monoclinic Ga2La6N in C2/m / r2SCAN / nearest neighbours (La–N): 2.49 Å / nearest neighbours (La–Ga): 3.25 Å